Calculated properties

When PtNiFeTi [Pmmm] is calculated with r2SCAN + spin-orbit coupling, the orbital magnetic moment of titanium with spins along c is -0.015 μB, the orbital magnetic moment of iron with spins along c is 0.057 μB, the orbital magnetic moment of nickel with spins along c is -0.002 μB, the orbital magnetic moment of titanium with spins along the b axis is -0.011 μB and the orbital magnetic moment of iron with spins along the b axis is 0.063 μB.
We ran r2SCAN+rVV10 on Fm-3m SrSe(100) on Cm B4C(010) and found that its interface dipole potential step ΔV is -2.00 eV.
We ran r2SCAN + spin-orbit coupling on Pt5MnGe [P4/mmm] and found that its orbital magnetic moment of manganese with spins along c is 0.032 μB, its orbital magnetic moment of germanium with spins along c is -0.002 μB, its Mn orbital magnetic moment (spin quantization axis along [110]) is 0.031 μB and its Ge orbital magnetic moment (spin quantization axis along [110]) is 0.000 μB.
We ran r2SCAN + spin-orbit coupling on Mn2Ca2C2N [C2/m] and found that its orbital moment of Mn with magnetisation in the [−0.48 0 1] direction is 0.013 μB.